Simulation summary

| Crystal | Case | Functional | Remark | Core-level P 2p3/2 binding energy (from the valence band maximum of Ge, calibrated to one measured line) [eV] |
|---|---|---|---|---|
| Ge(001)–SiO₂ interface | added P atom (bonded to 1 O at 1.61 Å and 2 Ge at 2.39 to 2.40 Å; 0.6 Å into the Ge from the interface) at a Ge dangling bond (backed by two Ge and one O) with P in place of the Ge (charge 0; 0.6 Å into the Ge from the interface) in a stack | PBEsol ΔSCF on HSE06 geometries | atoms' shifts narrowly missed their lab check; one small model of the interface | 130.30 |